Simulation summary

At the hybrid DFT (HSE06) level, Mo$_{7}$S$_{13}$ [#51] shows a calculated energy band gap of 0.00 eV.
At the hybrid DFT (HSE06) level, Ca2SiS4 [P21] shows a calculated energy band gap of 3.95 eV.